At the revTPSS level, niobium gallium carbide MAX phase shows a volume of 14.4 Å³ per atom.

According to PBEsol, ZrSi2GeO8 (space group P-1) has a volume of 9.4 Å³ per atom.

At the PET-OMat-S (machine-learned potential) level, Ga4P3Sb (space group Cm) shows a formation energy of -0.30 eV per atom.

At the PBE+D3 level, I$_2$Li$_4$PbSe$_2$ (space group P4/mmm) shows a theoretical smallest direct gap of 0.759 eV.